A Ga atom (bonded to 5 O; to 4 O without the defect; 2.47 Å from the defect) at interstitial H (charge -1; as a hydroxyl; nearest metals Ga at 2.5 Å, Zn at 2.5 Å, Ga at 2.5 Å, Ga at 2.5 Å and Ga at 2.7 Å) in amorphous In-Ga-Zn oxide (In:Ga:Zn = 1:4:1) was studied in HSE06 on r2SCAN geometries (remark: such values missed their lab check; a learned potential made the glass; metals trap two of the electrons, and in HSE06 such forms are almost never as stable as charge +1; includes a lasting rearrangement of the glass), where its NQCC C_Q for Ga-71 equals -5.8 MHz.

A Ga atom (bonded to 4 O; 3.00 Å from the defect) at interstitial H (charge -1; as a hydroxyl; nearest metals Ga at 2.6 Å, Ga at 2.6 Å, Ga at 2.7 Å, Ga at 2.8 Å and Ga at 3.0 Å) in amorphous indium-gallium oxide (1:5 In:Ga) was studied in LAK on r2SCAN geometries (remark: such values missed their lab check; a learned potential made the glass; metals trap two of the electrons, and in HSE06 such forms are almost never as stable as charge +1; includes a lasting rearrangement of the glass), where its NQCC C_Q for Ga-71 equals 14.3 MHz.

Within r2SCAN with semicore states, a Ga atom (bonded to 4 O at 1.83 to 1.87 Å) in Ga2O3 (amorphous) (defect-free, quenched sample 5) (remark: such values missed their lab check; a learned potential made the glass) is found to have a NQCC C_Q for Ga-71 of -19.9 MHz.

A Ga atom (bonded to 4 O; 3.89 Å from the defect) at an O vacancy holding one H (charge -1; as H on metal; the missing O was bonded to 2 Ga and 1 Zn; nearest metals Ga at 1.6 Å, Ga at 1.6 Å, Zn at 2.3 Å, Ga at 2.9 Å and Ga at 3.1 Å) in amorphous Ga-Zn oxide (Ga:Zn = 5:1) was studied in r²SCAN (remark: such values missed their lab check; a learned potential made the glass; metals trap two of the electrons), where its NQCC C_Q for Ga-71 equals -9.8 MHz and its η (EFG) equals 0.58.

A Ga atom (bonded to 4 O; 3.27 Å from the defect) at an O vacancy (charge +2; the missing O was bonded to 2 Ga and 1 Zn; nearest metals Zn at 2.4 Å, Ga at 2.5 Å, Ga at 2.8 Å, Ga at 2.9 Å and Zn at 3.3 Å) in amorphous Ga-Zn oxide (Ga:Zn = 2:1) was studied in r²SCAN (remark: such values missed their lab check; a learned potential made the glass), where its NQCC C_Q for Ga-71 equals -13.8 MHz and its η (EFG) equals 0.43.